DFT results

amorphous mixed oxide of indium, gallium and zinc in the atomic proportions 2:1:3, In atom (neighbours O at 2.12, 2.17, 2.18 and 2.29 Å; H at 1.82 Å; nearest metal Zn at 2.99 Å; 1.82 Å from the defect) at an O vacancy holding two H (charge 0; as two H on metals; the missing O was bonded to 3 In and 1 Zn; nearest metals In at 2.0 Å, Zn at 2.3 Å, In at 2.5 Å, In at 2.5 Å and Zn at 2.6 Å) | DFT-r2SCAN (remark: not checked against measurements; a learned potential made the glass; with the core hole its sign may differ) | initial-state In 1s core-level binding energy shift relative to the In average in the defect-free film 0.16 eV | initial-state In 1s core-level binding energy shift relative to the same atom in the defect-free structure -0.13 eV
Ru_4 on OH-covered monoclinic HfO2(-111) (terminal OH: 2.3 nm⁻², bridging OH: 2.3 nm⁻²), before reaction with the surface | r²SCAN+rVV10 (remark: this method missed its lab check; rests on an intact structure that is metastable against reacting with the surface) | energy change on going from the flat-lying to the heaped or upright form 0.07 eV
(100)-oriented aluminum with 0.8 × 10¹⁴ fluorine atoms/cm² added to its bare surface, recoil ejection of AlF from the surface, kick along the outward normal to the group AlF as a whole with ligands that it shared with its neighbours, which has 8 Al-Al and 1 F-Al bonds to the surface and whose Al lies 1.16 Å below the highest atom, 1.27 nm² cell at 0 K | RPBE on r²SCAN geometries (remark: the same calculation in r2SCAN missed its lab check on differences between elements' cohesive energies) | single-point removal energy of neutral AlF with no geometry optimization 1.93 eV
aqueous half-reaction [TiO2Cl(OH)]²⁻ + 2 H2O + H⁺ + e⁻ ⇌ [TiCl(OH)4(H2O)]²⁻ | PBE0-D3(BJ)/SMD//B3LYP-D4 with 12 explicit outer waters (remark: the method's mean absolute error on like measurements is 0.19 V) | standard electrode potential relative to the standard hydrogen electrode (SHE) -0.39 V